First-principles data

the reaction CH3CH2CH2* → CH3CHCH2* + H* on Pt(111); r2SCAN+rVV10//rev-vdW-DF2 (remark: not checked against measurements); reaction energy relative to isolated adsorbed species, without coadsorbate interactions: -0.51 eV
Cl elimination, SiCl3N(C(CH3)(NCH3))(CH3)* → SiCl2N(C(CH3)(NCH3))(CH3)* + Cl*, on Ni/Si-terminated NiSi(010) (b < a < c axis convention); r2SCAN+rVV10//rev-vdW-DF2 (remark: not checked against measurements; a lower, chelated state may have been missed); reaction energy relative to isolated adsorbed species, without coadsorbate interactions: -1.33 eV
reaction Hf(N(CH3)2)Cp(NH)* → Hf(HN(CH3)2)CpN* on Hf/N-terminated HfN(100); optB88-vdW//rev-vdW-DF2 (remark: this method puts whole depositions too far uphill); reaction energy relative to isolated adsorbed species, without coadsorbate interactions: 2.11 eV
reaction Ni(CH2CHCH2)(Cp)* → Ni(cyclo[CCHCHCHCH])(CH2CHCH2)* + H* on Al-terminated Ni2Al3(10-11); r2SCAN+rVV10//rev-vdW-DF2 (remark: this method puts whole depositions too far uphill; an adsorbate's ring lies on the surface, and has nearly left its metal); reaction energy relative to isolated adsorbed species, without coadsorbate interactions: -2.62 eV
reaction Al(CH3CH(CH2)CH3)2(N(CH3)2)* → Al(CH3CH(CH2)CH3)2* + N(CH3)2* on Al-terminated D023-ZrAl3(110); r2SCAN+rVV10//rev-vdW-DF2 (remark: this method puts whole depositions too far uphill); reaction energy relative to isolated adsorbed species, without coadsorbate interactions: -0.41 eV
reaction Al(acac)Cl* → AlCl* + acac* on Al-terminated NiAl(100), acac: acetylacetonate; r2SCAN+rVV10//rev-vdW-DF2 (remark: this method puts whole depositions too far uphill); reaction energy relative to isolated adsorbed species, without coadsorbate interactions: 0.29 eV
splitting of adsorbed H2 into 2 adsorbed hydrogen atoms on the molybdenum (321) surface carrying 2.4 cyclopentadienyl groups per square nanometer, 1.67 nm² surface supercell; r2SCAN+rVV10//rev-vdW-DF2 (remark: not checked against measurements; the layer has a lower arrangement that the search missed); reaction energy relative to isolated adsorbed species, without coadsorbate interactions: -1.04 eV
AlH(CH3)2(ads) → Al(CH3)2(ads) + H(ads) on acac-precovered (2.5 nm⁻²) Al/Sc-terminated Al3Sc(111), 2.03 nm² cell, acac: acetylacetonate; rev-vdW-DF2 (remark: this method puts whole depositions too far uphill); reaction energy relative to isolated adsorbed species, without coadsorbate interactions: -0.65 eV
dissociation Si2H6* → SiH3SiH2* + H* on the mixed Ru/Si-terminated RuSi(110) surface (CsCl structure) precovered with 6.2 CO per nm², 0.97 nm² surface supercell; RPBE//rev-vdW-DF2 (remark: not checked against measurements; an adsorbate has partly split; an adsorbed state may be short-lived; it may split as it lands); reaction energy relative to isolated adsorbed species, without coadsorbate interactions: -1.02 eV
loss of one H atom from adsorbed CH3CHC to the Si/Ti-terminated Ti5Si3(0001) surface, leaving CH2CHC* and H*; r2SCAN+rVV10//rev-vdW-DF2 (remark: not checked against measurements; run without spin, with rev-vdW-DF2's change with spin added; the program warned about an electronic state); reaction energy relative to isolated adsorbed species, without coadsorbate interactions: -1.05 eV
the reaction OCHCH2CO* + O* → OCCH2CO* + OH* on Ir(100); optB88-vdW//rev-vdW-DF2 (remark: not checked against measurements); reaction energy relative to isolated adsorbed species, without coadsorbate interactions: -0.52 eV
otherwise H-covered 2×1 surface of diamond(001), reaction PH2* → PH* + H* (decomposition of an adsorbed fragment; the group's H moves to a surface C atom that is bonded to its site) at the two atoms of one dimer (C-PH2 and bare C), surface cell area 1.01 nm²; rev-vdW-DF2//r2SCAN+rVV10 (remark: not checked against measurements); energy of the products relative to the reactants: -1.06 eV
hydroxylated wurtzite ZnO(0001) with 5.6 bridging OH/nm², reaction O-H* + Hf(NMe2)4 → O-Hf(NMe2)3* + HNMe2 (first ligand exchange), surface cell area 1.08 nm²; HSE06-D3(BJ)//r2SCAN+rVV10 (remark: not checked against measurements; the polar slab has an unscreened field); reaction energy from separated reactants to separated products, best site found: -3.21 eV
bare InAs(110), etch step (*As)2(*AsCl)InCl → the surface without it + InCl(g) (InCl leaving; once the site has reacted with 1 Cl2), 1.57 nm² cell; RPBE//r2SCAN+rVV10 (remark: not checked against measurements; other bonds change too); energy change of reaction through to fully separated products: 1.16 eV; desorption energy of the volatile product: 0.25 eV
non-crystalline CaMgSi2O6, reaction Si-O + HF → Si-F + H-O of one molecule with one Si-O bond, for one representative 1.65 Å Si–O bond, attacked Si coordinated by 4 O, leaving O by 2 Si, Si–O–Si angle 121°; PBE0-D3(BJ) on r2SCAN+rVV10 geometries (remark: the same calculation in r2SCAN+rVV10 missed its lab check on reaction energies; a learned potential made the glass; other bonds change too; the search is unsure in glasses with a metal); E(product) − E(empty glass) − E(free molecule): 0.24 eV
the reaction Mo((CH3)3CN)(N(CH3)2)2* → Mo((CH3)3CN)(N(CH3)2)* + N(CH3)2* on Mo/Si-terminated tetragonal MoSi2(110); optB88-vdW//rev-vdW-DF2 (remark: this method puts whole depositions too far uphill); reaction energy relative to isolated adsorbed species, without coadsorbate interactions: 0.02 eV